Simulation summary

crystal	system	method	remark	result
Zr3GeO8(001)/Ge2As2Te5(0001) junction	-	r2SCAN+rVV10	-	work of separation 0.33 J/m²; shortest distance across 3.27 Å; interface dipole 0.16 eV
Ir(111) on LaPO4(001) (monazite structure)	-	r2SCAN+rVV10 with HSE06 band edges	-	electron barrier 3.80 eV
(212)-oriented NiGe contact on (001)-oriented germanium, with selenium substituted for germanium at the interface	1.55×10¹⁴ cm⁻²	r2SCAN meta-GGA	the Fermi level reaches a band edge; an idealized interface; this method failed its lab check	shift of the electron barrier (doped less clean) -0.19 eV
Ta(110)/BaNiO3(11-20) junction	-	r2SCAN+rVV10	-	shortest distance across 2.06 Å; interface dipole 0.66 eV
SrHg(110)/InOF(100) junction	-	r2SCAN+rVV10	this method failed a lab check: work of separation	work of separation 2.19 J/m²
CaMn electrode on a-ZrO2	-	r2SCAN meta-GGA	a learned potential made the glass; this method failed a lab check: effective work function on HfO₂	effective work function 3.520 eV
LiRhO2(10-14)/AgAlS2(101) junction	-	r2SCAN+rVV10	-	work of separation 1.38 J/m²; shortest distance across 1.79 Å; interface dipole -1.91 eV
(001)-oriented MoSi2 contact on (110)-oriented silicon, with aluminum substituted for silicon at the interface	0.8×10¹⁴ cm⁻²	r2SCAN meta-GGA	an idealized interface; this method failed its lab check	shift of the electron barrier (doped less clean) -0.05 eV